First-principles data

Calculations on tetragonal La$_{2}$AuO$_{2}$ (space group No. 139) with DFT (r2SCAN) yield a density of 7.925 g/cm³, a mean distance to the nearest neighbour of 2.599 Å, a lattice constant a of 4.081 Å, a lattice constant c of 12.75 Å and a mean distance from the La site to its 4 nearest neighbours of 2.375 Å. With DFT (r2SCAN), we obtain for CaGeTeSe (space group P2/m) a density of 4.837 g/cm³, a mean distance to the nearest neighbour of 2.983 Å, a lattice constant a of 7.364 Å, a lattice constant b of 4.249 Å, a lattice constant c of 7.425 Å and a β of the conventional cell of 109.3 °. With DFT (r2SCAN), we obtain for tetragonal WRu$_{2}$Pd (space group No. 123) a density of 14.35 g/cm³, a mean distance to the nearest neighbour of 2.702 Å, a lattice constant a of 3.907 Å, a lattice constant c of 3.734 Å and a mean distance from the Pd site to its 12 nearest neighbours of 2.722 Å. With hybrid DFT (HSE06), we obtain for tetragonal ZrSn$_{2}$GeO$_{8}$ (space group No. 82) a density of 6.779 g/cm³, a mean distance to the nearest neighbour of 1.918 Å, a lattice constant a of 4.968 Å and a mean distance from the Sn site to its first shell of neighbours of 2.115 Å.